According to PBEsol ΔSCF on r²SCAN+rVV10 geometries, a Cl atom (in BCl2; bonded to B; accepting an H bond from O; one of 2 alike) of the adsorbed product of the step O-H* + BCl3 → O-BCl2* + HCl on ZnO(10-10) (wurtzite), hydroxylated, with 3.0 terminal OH/nm², 3.0 bridging OH/nm² and 3.0 H2O/nm² (surface coverage 0.75 nm⁻²) (remark: its lab check passed, but had no case like this; the product may have lower forms) has a core-level Cl 2p3/2 binding energy (from the vacuum level of the adsorbate-free surface, calibrated to one measured line) of 203.66 eV. According to transition-state theory on rev-vdW-DF2 on r²SCAN+rVV10 geometries, one H2O molecule in a-Na2Si2O5 (remark: not checked against measurements; a learned potential made the glass; may hold only below about 10^-8 Pa; for the intact gas, which may also react with the glass; uncertain by an order of magnitude or more; a real film may be far more permeable; in some cells one of the path's saddles is unconfirmed, so the barrier may be too low, or a lower path may be missing) has a log10 of the permeability in mol/(m s Pa) (dilute gas, 25 °C, median over 5 cells) of -23.7. At the RPBE//r²SCAN+rVV10 level, the reaction N (adatom) + Si (top layer) → N (top layer) + Si (adatom) (an adatom's exchange into the top layer) on clean Si(001)-2×1 at an in-plane strain of −1.5% (surface cell area 2.29 nm²) (remark: not checked against measurements; may be too high, as neighbouring dimers tilt alike at a saddle) shows an activation barrier (largest rise from a minimum to a saddle) of 0.92 eV and a reverse barrier (largest rise from a minimum to a saddle) of 0.53 eV. According to DD-PBE0 on HSE06 geometries, Ca on Zr's site next to Cl on O's site in monoclinic ZrO2 (P21/c) (charge 0, spin 1/2, on the O site with 3 Zr at a mean 2.09 Å, about C1 symmetry, nucleus: Cl with 3 O at 2.43 to 2.68 Å, 3 Zr at 2.48 to 2.87 Å and 1 Ca at 2.59 Å, part of the defect, 2.43 Å from the atom with the most spin) (remark: this charge is never the stable one) has a quadrupole coupling eQVzz/h of ³⁵Cl of 14.6 MHz and a net spin on the atom (in its Voronoi cell) of 0.137 electrons. At the HSE level, the (C_As + Vac_As) complex in GaAs (M_tot = 0 μ_B at q = +2, M_tot = 1 μ_B at q = +1) (remark: one charge is never the lowest (negative U); such energies were too low in their lab check) shows a vertical emission energy if radiative (electron capture at charge +2) of 0.53 eV and a vertical photoionization energy (hole release from charge +2) of 0.82 eV. According to r²SCAN on HSE06 geometries, the (Al_Ge + P_Ge) complex in alpha-quartz GeO2 (charge +1, spin 1/2, about C1 symmetry, nucleus: Ge with 4 O at 1.72 to 1.75 Å, 3.48 Å from the atom with the most spin) (remark: HSE06, which gave the structure, may spread the hole too far; the isotropic part lacks core polarization) has an isotropic ⁷³Ge hyperfine coupling a of 2.43 MHz and an axial ⁷³Ge hyperfine coupling b (A∥ = a + 2b) of -0.07 MHz. At the rev-vdW-DF2 level, solid Lu(C10H10F7O2)3(bipy) (C10H10F7O2 has SMILES CC(C)(C)C(=O)C=C([O-])C(F)(F)C(F)(F)C(F)(F)F) (molecular solid, P21/c, 4 f.u. per primitive cell, assumed isostructural with the dysprosium analogue) shows a mean Lu-O bond length of 2.264 Å, a mean Lu-N bond length of 2.478 Å, a shortest intermolecular F-C contact of 3.00 Å, a shortest intermolecular H-H contact of 2.18 Å and a shortest intermolecular F-H contact of 2.51 Å. At the HSE level, near-interface O vacancy in GeO2/Ge(110) (0.3 Å deep in the a-GeO2 layer measured from interface 1, bonded to 2 Ge) (remark: one site in one model; the carrier is trapped on other atoms nearby) shows a net spin moment (charge state -1) of 1 μB, a shortest distance across the vacancy, Ge-Ge (charge state -1) of 2.49 Å and a largest Hirshfeld spin of one atom, on Ge (charge state -1) of 0.40 μB. According to ωB97M-V//r²SCAN+rVV10, the reaction Sn(C2H5)* + F* + C2H6(g) → Sn(C2H5)2* + HF(g) at a top Sn atom (originally bonded to 6 F) on (001) SnF4 (surface unit cell of 1.65 nm²) (remark: not checked against measurements; a state may be metastable) has a reaction energy of the ligand's uptake of 1.86 eV. At the PBE0-D3(BJ)/SMD//B3LYP-D4 with no outer waters level, the aqueous conversion of [Ru(C6H4O2)2(OH)(H2O)]²⁻ (octahedral, doublet, ligand bound by 4 phenolic O) to [Ru(C6H4O2)2(OH)(H2O)2]²⁻ (octahedral, doublet, ligand bound by 3 phenolic O) (balanced by liquid water; ligand, in any protonation state: catecholate) (remark: not checked against measurements) shows a standard Gibbs energy change at 25 °C of 35.1 kJ/mol. According to r²SCAN ΔSCF, the (In_Ga + Ga_i) complex in GaN (charge +3, atom: N with 3 Ga at 1.92 to 1.94 Å and 1 In at 2.10 Å, 2.1 Å from the defect) (remark: such values missed their lab check) has a core-level N 1s binding-energy shift (relative to the perfect crystal) of 0.80 eV, an initial-state part of the N 1s shift (relative to the perfect crystal) of 0.88 eV and a final-state (screening) part of the N 1s shift (relative to the perfect crystal) of -0.08 eV. According to r²SCAN, an In atom (with a share of the trapped electrons; neighbours O at 2.20, 2.23, 2.25 and 2.28 Å; nearest metal Zn at 2.56 Å; 2.7 Å from the defect) at interstitial H (charge -1; as a hydroxyl; nearest metals Zn at 2.5 Å, Zn at 2.7 Å, In at 2.7 Å, In at 3.0 Å and In at 3.0 Å) in amorphous In-Zn oxide (In:Zn = 2:1) (remark: such values missed their lab check, which had only other elements; a learned potential made the glass; the structure isn't a minimum in HSE06; it may ionize in a larger cell; metals trap two of the electrons, and in HSE06 such forms are almost never as stable as charge +1; includes a lasting rearrangement of the glass) has a quadrupole coupling C_Q of ¹¹⁵In of -315 MHz and a field-gradient asymmetry η of 0.33. At the ωB97M-V/SMD//B3LYP-D4 level, Si-O cleavage by aqueous acetic acid in a SiF3-OSiH3 cluster representing SiO2 (explicit solvation by 3 further H2O, 1 mol dm⁻³ etchant, associative mechanism as an alternative to the lowest route found) (remark: this method missed its lab check; a structure keeps a stray imaginary mode) shows a Gibbs energy barrier at 25 °C (largest rise from the reactants or any minimum reached first) of 61.6 kJ/mol. According to PBEsol + Landauer transport, the bcc W Σ5 (210)[001] symmetrical tilt grain boundary containing C (interstitial, 1.11 solute atoms/nm²) (remark: the same calculation in r2SCAN missed its lab check on pure metals' clean boundaries; may not be converged) has a specific resistance added to the clean boundary's of 0.1 fΩ m², a specific resistance of 1.43 fΩ m², a mean electron reflection probability of 57.2 % and a Landauer conductance per area of 0.3998 ×10¹⁵ S/m². According to HSE06 ΔSCF on r²SCAN geometries, the point defect Si_Sb in GaSb (charge -1, atom: Sb with 4 Ga at 2.65 to 2.69 Å, 4.3 Å from the defect) (remark: such values missed their lab check, which had only other elements; one k-point can split like atoms by about 0.3 eV) has a core-level Sb 3d binding-energy shift (relative to the perfect crystal) of -0.23 eV. According to transition-state theory on HSE06-D3(BJ)//r²SCAN+rVV10, the etch step ClF3(g) → ClF2 (near the surface, with no covalent bond to it) + F (on 1 Se), where the ClF2 is held as an anion (ClF3 breaking its Cl-F bond) on monolayer MoSe2 (1.51 nm² supercell) (remark: not checked against measurements) has a log10 of the rate of crossing the barrier in s⁻¹ (from the gas at 1 Torr, per free site, 25 °C) of 0.2, a log10 of the rate of crossing the barrier in s⁻¹ (from the gas at 1 Torr, per free site, 250 °C) of 1.1, a log10 of the rate of crossing the barrier in s⁻¹ (from the gas at 1 Torr, per free site, 600 °C) of 1.8, a log10 of the rate constant of crossing the barrier in s⁻¹ (from the adsorbed state, 25 °C) of 6.0, a log10 of the rate constant of crossing the barrier in s⁻¹ (from the adsorbed state, 250 °C) of 8.9 and a log10 of the rate constant of crossing the barrier in s⁻¹ (from the adsorbed state, 600 °C) of 10.5. According to r²SCAN+rVV10, the etch step (*N)2(*NH)Hf(NH2) + HCl(g) → (*N)2(*NH)HfCl + NH3(g) (HCl replacing NH2; Hf in place of the reacting Si atom; the site also has a dative bond to *NH) on β-Si3N4(0001) with 6.0 × 10¹⁴ NH2/cm² and 6.0 × 10¹⁴ NH/cm² (1.50 nm² supercell) has a highest occupied level of the slab (before the step, relative to vacuum) of -4.28 eV, a lowest unoccupied level of the slab (before the step, relative to vacuum) of -0.64 eV, a highest occupied level of the slab (after the step, with any gaseous product gone, relative to vacuum) of -4.75 eV and a lowest unoccupied level of the slab (after the step, with any gaseous product gone, relative to vacuum) of -0.83 eV. According to PBEsol on r²SCAN+rVV10 geometries, a free-standing (0001) film of 7 cation layers cut from wurtzite (P63mc) GaN (2×2 cell, with 3 × (OH⁻ added on the positive face and H⁺ added on the negative face), doped with 1 Sc for Ga per 35 Å² cell, dopants in the outermost cation layer at the polarization's negative face) (remark: not checked against measurements; sensitive to the arrangement of H) has a change on doping in the vacuum-level step (polarization's positive face minus polarization's negative face) of -0.06 eV. At the r²SCAN+rVV10 level, a shorted capacitor of tetragonal (P4mm) PbZr0.5Ti0.5O3 (001) between V(001) electrodes (16 cation planes thick, ending in (Zr,Ti)O2 below and PbO above, ordered alloy, bcc V strained to fit the film, single domain, polarized away from the top interface) (remark: not checked against measurements) shows a mean out-of-plane polar cation-anion offset in the bulk of 0.42 Å. At the ωB97X-V level, the reactant complex of the gas-phase ligand exchange MoO2(acac)2 + BCl3 → MoO2(acac)Cl + BCl2OC(CH3)(CHC(CH3)(O)) (singlet; acac: acetylacetonate) shows a B-O distance (bond that the reaction forms) of 3.31 Å and a B-O Mayer bond order (bond that the reaction forms) of 0.00. At the r²SCAN level, Al diffusion along the Σ5 (001) twist grain boundary in fcc Ir (remark: this method missed its lab check) shows a segregation energy from its most stable site in bulk Ir (negative if bound) of -0.20 eV. According to r²SCAN+rVV10//rev-vdW-DF2, *BH3 → *BH2 + *H on Rh(111) predosed with fluorine to 11.9 atoms nm⁻² (1.01 nm² surface supercell) (remark: the same calculation in rev-vdW-DF2 missed its lab check on clean surfaces' barriers; any barrier to entering the layer is left out; the slab's lower magnetic state isn't used) has an energy of the transition state relative to the gas-phase reactant of -1.02 eV. At the collision-limit rate theory on r²SCAN-D4//ωB97X-D3(BJ) level, the gas-phase ligand exchange Hf(CH3)Cl3 + Al(CH3)3 → Hf(CH3)2Cl2 + Al(CH3)2Cl (remark: not checked against measurements; no saddle was found, and the real rate may be far lower) shows a log10 of an upper bound on the rate constant in cm³ molecule⁻¹ s⁻¹ (100 °C, high-pressure limit) of -12.2, a log10 of an upper bound on the rate constant in cm³ molecule⁻¹ s⁻¹ (200 °C, high-pressure limit) of -11.4, a log10 of an upper bound on the rate constant in cm³ molecule⁻¹ s⁻¹ (300 °C, high-pressure limit) of -10.9 and a log10 of an upper bound on the rate constant in cm³ molecule⁻¹ s⁻¹ (400 °C, high-pressure limit) of -10.5. At the HISS level, the (Ca_Ga + Vac_O) complex in beta-Ga2O3 (3 Ga around the O site (mean 1.91 Å) and 6 O around the Ga site (mean 2.00 Å), M = 0 μ_B for charge +1, 1 μ_B for charge 0) (remark: one charge is never the lowest (negative U); the host also self-traps holes; such values missed their lab check) shows a vertical emission energy if radiative (hole capture at charge 0) of 1.99 eV. At the binary-encounter-Bethe (BEB) theory on G0W0 levels//ωB97X-D3(BJ) level, gaseous ZnEt2(NCMe) (name: (acetonitrile)diethylzinc) (remark: not checked against measurements) shows an electron energy at the peak of the ionization cross section of 77 eV. According to r²SCAN, a Zn atom (bonded to 4 O at 1.90 to 2.05 Å) in amorphous multicomponent oxide with In, Ga and Zn cations in a mole ratio of 1:1:2 (no defects, quench #8) (remark: such values missed their lab check; a learned potential made the glass) has a quadrupole coupling C_Q of ⁶⁷Zn of 22.1 MHz and a field-gradient asymmetry η of 0.76. According to BEEF-vdW on rev-vdW-DF2 geometries, an ordered monolayer of the carboxylic acid C13H26O2 (R-COOH → RCOO* + ½ H2, R = dodecyl) on pristine (111) facet of Al (molecular coverage 4.84 nm⁻², 1 per periodic cell) (remark: not checked against measurements) has a work function of the uncoated surface of 4.32 eV. According to PBE0-D3(BJ) on r²SCAN+rVV10 geometries, the reaction Zn-O + H2 → Zn-H + H-O of one molecule with one Zn-O bond in amorphous InGaZnO4 (at one 2.05 Å bond picked as typical, with the attacked Zn bonded to 5 O, and the leaving O to 2 In and 2 Zn at angles of 94°, 101° and 118° to the bond) (remark: not checked against measurements; a learned potential made the glass; the search is unsure in glasses with a metal) has an energy of the molecule beside the bond before it reacts (relative to the free gas and the empty glass) of 1.20 eV. At the r²SCAN+rVV10 level, Zr single atom + 2 V_S2 (adjacent columns) in free-standing 1H-WS2 monolayer (adatom binding site, substrate supercell of 77 atoms) shows a highest filled level relative to the vacuum (on the atom's side) of -5.25 eV and a lowest empty level relative to the vacuum (on the atom's side) of -4.30 eV. According to optB86b-vdW on r²SCAN geometries, vacancy-mediated Cd diffusion in WC (P-6m2, #187) (W sublattice, paired with V_W, rich limits at the elemental references or the onset of spontaneous vacancy formation, other compounds not considered) (remark: the same calculation in r2SCAN missed its lab check; diffusion in real samples may be far faster) has an activation energy of diffusion with equilibrium vacancies (W-rich) of 9.71 eV and an activation energy of diffusion with equilibrium vacancies (C-rich) of 9.22 eV. According to DD-RSH-CAM, the point defect N_i in cristobalite-like GeSe2 (I-42d, #122) (remark: a lower state may be missing; a charge may not be stable; this method missed its lab check) has a transition level above valence band (-1/-2) of 2.72 eV and a transition level below conduction band (-1/-2) of 0.13 eV. At the ωB97M-V/C-PCM//B3LYP-D4 level, the aqueous oxidation of the Si-H bond of SiH(GeH3)2-H (a cluster model of SiGe) by H2O2 with HF (3 further explicit waters, etchant at 1 mol/L, its parts already together, multistep oxidation) (remark: this method missed its lab check) shows a Gibbs energy of the reactant complex relative to the separated reactants (25 °C) of 40.2 kJ/mol, a Gibbs energy of the first transition state relative to the separated reactants (Si-O forms and H transfer, 25 °C) of 145.1 kJ/mol, a Gibbs energy of the intermediate relative to the separated reactants (adduct, 25 °C) of 118.4 kJ/mol, a Gibbs energy of the second transition state relative to the separated reactants (H-O forms, Si-H breaks and O-O breaks, 25 °C) of 145.6 kJ/mol and a Gibbs energy of the product complex relative to the separated reactants (25 °C) of -387.0 kJ/mol.